PBE predicts that a (110) slab of LiSi2N3 (about 9 Å thick (on the ordered crystal's own axes)) has a unit-cell edge length a of 4.812 angstrom, a lattice parameter b of 5.344 angstrom, a mean NN distance of 1.748 angstrom and a thickness excluding van der Waals radii of 7.844 angstrom.
r²SCAN+D3(BJ) gives Cl_S (site 5 of 6) in monoclinic Sn2S3Se [Cm] (8.33% Cl) a unit-cell edge length a of 25.01 angstrom, a lattice parameter b of 3.736 angstrom, a lattice parameter c of 6.403 angstrom, an average bond length at the dopant site (3 nearest neighbors) of 2.751 angstrom and a relative change in mean atomic volume of 1.195 %.
LDA gives P substituting for C (next to 1 Hf and 3 Si) in HfSiC2 [R3m] (1 in 14) a unit-cell edge length a of 3.294 angstrom, a lattice parameter c of 16.83 angstrom, an average bond length at the dopant site (4 nearest neighbors) of 2.355 angstrom and a relative change in mean atomic volume of 3.484 %.
r2SCAN gives Y3InN4 [Pm-3m] a unit-cell edge length a of 4.851 angstrom, a theoretical density of 6.367 g cm⁻³, a mean NN distance of 2.425 angstrom and a mean N–neighbor distance (6 nearest neighbors) of 2.425 angstrom.
PBEsol gives Y substituting for Hf in HfO2 [P42/nmc] (1 in 8) a unit-cell edge length a of 3.594 angstrom, a lattice parameter c of 5.131 angstrom, an average bond length at the dopant site (8 nearest neighbors) of 2.316 angstrom and a relative change in mean atomic volume of 2.401 %.
PBE gives Ga2AlP2Sb [I-4m2] a unit-cell edge length a of 4.064 angstrom, a lattice parameter c of 17.14 angstrom, a theoretical density of 4.109 g cm⁻³, a mean NN distance of 2.453 angstrom and a minimum nearest-neighbour distance of 2.414 angstrom.
PBEsol gives orthorhombic AlInAsSb [Pmm2] a unit-cell edge length a of 4.340 angstrom, a lattice parameter b of 4.297 angstrom, a lattice parameter c of 6.113 angstrom, a theoretical density of 4.930 g cm⁻³, a mean NN distance of 2.584 angstrom and a mean In–neighbor distance (4 nearest neighbors) of 2.714 angstrom.
LDA gives Te_Sb in rhombohedral Al2Ga2P3Sb [R3m] (1 in 4) a unit-cell edge length a of 3.956 angstrom, a lattice parameter c of 38.68 angstrom, an average bond length at the dopant site (4 nearest neighbors) of 2.652 angstrom and a relative change in mean atomic volume of -0.006 %.